Calculated properties

Q: What does PBEsol ΔSCF on r2SCAN+rVV10 geometries give for a surface Hf atom (bonded to 3 O and 3 F, and to O of the adsorbate; 2.7 Å below the adsorbate-free surface's top heavy atom) beside intact adsorbed MoO2Cl2 on amorphous HfO₂ with 6.7 F atoms/nm² (adsorbate coverage of 0.84 per nm²) (remark: its lab check passed, but had no case like this; one small patch, and a learned potential made the glass; the surface is metastable, as it has a lower form; at best metastable, as a reacted form is lower; less sure for a transition metal in a compound)?
A: The Hf 4f7/2 relative binding energy (substrate line set to zero) is 0.66 eV.

Q: What does r2SCAN on HSE06 geometries give for a vacancy of Al next to interstitial H in θ-Al2O3 (C2/m) (charge 0, spin 1, on the Al site with 4 O at a mean 1.77 Å, about C1 symmetry, nucleus: Al with 6 O at 1.85 to 2.02 Å, 1.9 Å from the atom with the most spin, mean of 2 alike)?
A: The aluminum-27 nuclear quadrupole coupling eQV_zz/h is 3.27 MHz and the Voronoi spin population of the atom is -0.006 electrons.

Q: What does HSE06 give for a silicon–nitrogen defect pair (Si_{Zr}–N_{O}) in monoclinic ZrO₂ (P2₁/c, No. 14) (charge +2, spin 1/2, on the O site with 3 Zr at a mean 2.09 Å, about C1 symmetry, nucleus: O with 1 Si at 1.71 Å and 2 Zr at 2.16 to 2.21 Å, 2.38 Å from the atom with the most spin)?
A: The isotropic hyperfine parameter a for ¹⁷O is -23.4 MHz, the A_dip(¹⁷O) (A∥ = A_iso + 2A_dip) is -6.75 MHz, the nuclear quadrupole coupling constant of ¹⁷O is -3.74 MHz, the EFG asymmetry (V_xx − V_yy)/V_zz is 0.23, the Voronoi spin population of the atom is 0.039 electrons and the net s-electron spin within the atom's projector augmented-wave sphere is 0.003 electrons.

Task: estimate the PBEsol ΔSCF on r2SCAN+rVV10 geometries result for a C atom (bonded to 3 H and N; one of 2 alike) of intact adsorbed SiMe3(NMe2) on bare (010) β-Ga₂O₃ (adsorbate coverage of 0.73 per nm²) (remark: not checked against measurements; the surface is metastable, as it has a lower form).
Answer: C 1s core-level shift (CLS) from the C site with 3 H and one N as nearest neighbors in an isolated DMATMS molecule 0.39 eV

Q: What does PBE0-D3(BJ)/SMD//B3LYP-D4 give for the splitting of ScF₂(H₂O)-OSc(OH)₂(H₂O) (Sc₂O₃ model cluster) at the Sc–O bond by H₂O₂ (its O–O bond remaining unbroken) under aqueous conditions (3 additional explicit waters, etchant concentration 1 mol/L, via initial coordination of the entering group to the metal) (remark: this method missed its lab check; the change with temperature is unreliable; the metal has fewer neighbors than in many solids, so may react far more easily than its film; the metal may hold too few waters; ωB97M-V's barriers on metals are below measured ones; forms with a further bridge, which can be much lower, were left out)?
A: The per-bond log10 TST rate (rate in s⁻¹) for 1 M etchant at T = 80 °C is 7.2.

Task: estimate the r2SCAN+rVV10 result for the reaction O-GaEt(OH)* + H2O → O-Ga(OH)2* + C2H6 (co-reactant's ligand exchange; following O-H* + GaEt3 → O-GaEt2* + C2H6 and then O-GaEt2* + H2O → O-GaEt(OH)* + C2H6; the grafted Ga is bonded to one O and one OH of the surface) on OH-terminated α-cristobalite SiO₂(101) with 4.9 OH nm⁻² as single silanols (periodic cell with a 1.63 nm² cross section) (remark: not checked against measurements).
Answer: reaction energy after byproduct desorption, relative to the separated reactants -0.03 eV, ΔE from infinitely separated reactants to infinitely separated products for the best of the sites tested -0.61 eV, ΔE_rxn from separated reactants to products still adsorbed on the surface -0.34 eV and energy cost of releasing the product molecule from the surface into the gas phase 0.31 eV

Task: estimate the rev-vdW-DF2 result for the reaction 2 Co(iPr-amd)2(g) + SiHCl3(g) + H2(g) → Co2Si(s) + 3 HiPr-amd(g) + CH3CH(CH3)NCCH2(g) + CH3CN(g) + 1/2 C2H4(g) + 3 HCl(g) (HiPr-amd: N,N'-diisopropylacetamidine, iPr-amd: N,N'-diisopropylacetamidinate) (remark: this method missed its lab check, putting depositions too far uphill).
Answer: ΔE_elec of reaction 1.17 eV, reaction free energy at 200 °C with each gas at 1 bar -2.87 eV, reaction free energy at 300 °C with each gas at 1 bar -3.66 eV and reaction free energy at 400 °C with each gas at 1 bar -4.44 eV

Task: estimate the HISS result for a vacancy–silicon defect pair (V_{O}–Si_{Hf}) in HfZrO₄ (Pc, No. 7) (O site, 2 Hf + 1 Zr neighbours at a mean 2.11 Å, net moment 0 μB at charge +2 and 1 μB at charge +1) (remark: one charge is never the lowest (negative U); such values missed their lab check).
Answer: photon energy of vertical emission on electron capture at charge +2, if radiative 0.35 eV and optical ionization energy (vertical) for electron detrapping from charge +1 3.01 eV

Q: What does r²SCAN give for an O atom (bonded to 1 Ga and 2 Zn; 2.61 Å from the defect) at interstitial H (charge +1; as a hydroxyl; nearest metals Ga at 2.4 Å, Ga at 2.5 Å, Ga at 2.6 Å, Zn at 2.9 Å and Zn at 3.1 Å) in amorphous oxide of Ga and Zn in the atomic ratio 1:1 (remark: such values missed their lab check; a learned potential made the glass; includes a lasting rearrangement of the glass; the sign means little, as η is near 1)?
A: The ¹⁷O C_Q is -4.62 MHz and the electric-field-gradient (EFG) asymmetry η is 0.90.

Task: estimate the rev-vdW-DF2 result for an ordered monolayer of the amine C6H7N (R-NH2 → RNH2*, R = phenyl) on unmodified aluminum (111) (remark: this kind of calculation missed its lab check; at one density or more, not every molecule is bonded to the surface).
Answer: molecular areal density of lowest energy per molecule (candidates 3.63, 4.15 and 4.84) 4.15 molecules/nm²

Task: estimate the B3LYP-D4/C-PCM result for the second transition state for Cd–Se bond cleavage in Cd(OH)(H₂O)₂-SeH (CdSe cluster model) by HF in aqueous solution (3 further explicit waters, etchant at 1 mol/L, a path on which the metal first binds the new group; at this point: Cd-O forms and Cd-Se breaks).
Answer: d(Cd–Se) for the bond to the leaving group 3.389 Å, imaginary frequency magnitude 60 cm⁻¹, forming Cd–O bond distance 2.423 Å and forming bond–leaving group bond angle 66 degrees

Task: estimate the r2SCAN on r2SCAN+rVV10 geometries result for intact adsorbed Hf(NEtMe)4 on clean Si(100)-p(2×2) with buckled dimers (adsorbate coverage of 0.42 per nm²).
Answer: E_vac(with adsorbate) − E_vac(without adsorbate) -1.00 eV